First-principles data

DFT (r2SCAN) run on O on N's site with added H near the interface of Al2O3 on GaN(0001), 6.2 Å into the GaN from interface 2, the N face, (000-1), of GaN against Al2O3 (remark: one site in one model; not checked against measurements) finished: E_bind of H (isolated-atom reference, positive = stable against loss of the atom), same charge +1 with and without the atom = -0.49 eV
LAK on r²SCAN geometries run on amorphous In-Ga-Zn oxide (In:Ga:Zn = 2:3:1), O atom (bonded to 3 In; 2.75 Å from the defect) at interstitial H (charge -1; as H on metal; nearest metals Zn at 1.7 Å, Zn at 2.0 Å, In at 2.4 Å, In at 2.8 Å and Ga at 3.6 Å) (remark: such values missed their lab check; a learned potential made the glass; usually not the lowest form at this charge; includes a lasting rearrangement of the glass) finished: C_Q (e²qQ/h) of ¹⁷O = 4.71 MHz
r²SCAN+rVV10 on rev-vdW-DF2 geometries run on bare (10-10)-oriented GaN surface, ordered monolayer of the carboxylic acid C3H6O2 (R-COOH → RCOO* + H*, R = ethyl, H* on a surface anion), 2.43 molecules per nm², 2 per cell (remark: this kind of calculation missed its lab check; such changes were mostly too negative) finished: work function change upon coating (vacuum level shift, no band bending) = -1.36 eV
ωB97M-V//r²SCAN+rVV10 with a CCSD(T) cluster correction run on amorphous SiO2 with 4.1 OH per nm², etch step (*O)2Si(OH)2 + HF(g) + HF(g) → (*O)2SiF(OH) + HF(g) + H2O(g) (HF replacing OH, with a second HF as the proton's relay), at a site where one Si atom starts bonded to O at 1.60, O at 1.63, O at 1.64, O at 1.64 Å, 1.45 nm² cell (remark: r2SCAN+rVV10 missed its lab check on barriers; a higher saddle may lie on the way; one patch of a glass that a learned potential made; one site of one small amorphous model; the surface is metastable, as it has a lower form) finished: activation energy from the adsorbed state = 0.89 eV, transition-state energy vs. reactants at infinite separation = -0.20 eV, reverse barrier height referenced to the adsorbed products = 0.83 eV, E_a,overall (largest rise from any state to a later one, incl. desorption) = 0.89 eV
PBEsol ΔSCF on r²SCAN+rVV10 geometries run on hydroxylated monoclinic ZrO2(-111), with 4.5 bridging OH per nm², C atom (bonded to H, 2 C and Co; one of 5 alike) of intact adsorbed CoCp(CO)2, coverage 0.75 per nm² (remark: its lab check passed, but had no case like this) finished: E_B(C 1s) (adsorbate-free surface E_vac = 0, calibrated to one experimental line) = 290.46 eV
DFT-PBEsol run on In/F co-doped BaTiO3 perovskite (1 In replacing Ti and 1 F replacing O per 8 f.u.), lowest arrangement found, stress-free, space group P1, pseudocubic axes a ≤ b ≤ c (remark: the same calculation in r2SCAN+rVV10 missed its lab check; the cell is polar, so this may be a frozen ferroelectric's response) finished: soft-mode wavenumber along a = 209 1/cm, soft-mode frequency along the b axis = 156 1/cm, frequency of the c-polarised soft phonon = 152 1/cm, relative contribution of the soft mode to the lattice dielectric constant along a = 0.48, soft-mode share of the b-axis lattice permittivity = 0.16, relative weight of the soft mode in the phonon part of the permittivity (E ∥ c) = 0.14
DD-PBE0 on HSE06 geometries run on HfO2 (Pca21), C on O's site next to Si on Hf's site, charge -1, spin 1/2, on the O site with 4 Hf at a mean 2.18 Å, about C1 symmetry, nucleus: O with 4 Hf at 2.11 to 2.29 Å, 2.75 Å from the atom with the most spin (remark: this charge is never the stable one; the electron may be partly the host's own; the sign means little, as η is near 1) finished: oxygen-17 quadrupole coupling constant (QCC) = -1.01 MHz
LAK on r²SCAN geometries run on amorphous mixed oxide of indium, gallium and zinc in the atomic proportions 10:1:1, O atom (bonded to 2 In and 1 Ga; 2.76 Å from the defect) at an O vacancy (charge +2; the missing O was bonded to 4 In; nearest metals In at 2.1 Å, In at 2.4 Å, In at 2.4 Å, In at 2.7 Å and In at 3.6 Å) (remark: such values missed their lab check; a learned potential made the glass) finished: C_Q (e²qQ/h) of ¹⁷O = 2.80 MHz
hybrid DFT (HSE06) run on quartz-type germania, substitutional Hf on the Ge site adjacent to a Ge vacancy defect (Hf_Ge–Vac_Ge), charge -1, spin 1/2, about C1 symmetry, nucleus: O with 1 O at 1.31 Å and 1 Hf at 2.57 Å, part of the defect and with the most spin finished: atomic p spin population ρ_p (PAW sphere) = 0.554 electrons
optB88-vdW on rev-vdW-DF2 geometries run on clean aluminum (111) surface, ordered monolayer of the alcohol C4H10O (R-OH → RO* + ½ H2, R = butyl), 4.84 molecules per nm², 1 per cell (remark: not checked against measurements; noisy by about 0.05 eV) finished: surface work function prior to functionalisation = 4.26 eV
HISS run on near-interface V_As in a pseudomorphic Al0.25Ga0.75As/GaAs(001) heterostructure, 6.4 Å into the GaAs from interface 1, at a site bonded to 4 Ga (remark: one site in one model; shallow levels aren't counted; the defect moves or rebonds away from this site) finished: lowest-energy charge state with the Fermi level at the GaAs valence band edge = 3 e, stable charge state at the CBM of GaAs = -3 e
r²SCAN with semicore states run on amorphous ternary oxide containing indium and zinc in a mole ratio of 1 to 3, Zn atom (bonded to 5 O at 1.93 to 2.22 Å), defect-free, quenched sample 5 (remark: such values missed their lab check; a learned potential made the glass) finished: zinc-67 quadrupolar coupling C_Q = 17.1 MHz